DFT results

Mo (Im-3m), cleavage through a sheet of Pd on Mo sites in the (100) plane, 2.52 Pd per nm² or 1 per 4 primitive cells of the plane, neutral cell, cut between atomic planes 1.58 Å apart by r2SCAN+rVV10 on r2SCAN geometries (remark: not checked against measurements; r2SCAN probably overstates the clean faces' magnetism) => rigid ΔW_sep per Pd atom (doped minus pure crystal) -2.50 eV, critical stress σ_c for rigid cleavage, estimated at the r²SCAN peak-stress opening 39.1 GPa, relative shift of the maximum traction from the pure-crystal value, estimated at the opening of maximum traction in r2SCAN -12.4 %
m-zirconia, Ti_Zr center, charge -1, spin 1/2, about C1 symmetry by DD-PBE0 on HSE06 geometries => net spin magnetization summed over all O sites 0.08 electrons, net spin magnetization summed over all Ti sites 0.90 electrons, net spin magnetization summed over all Zr sites 0.03 electrons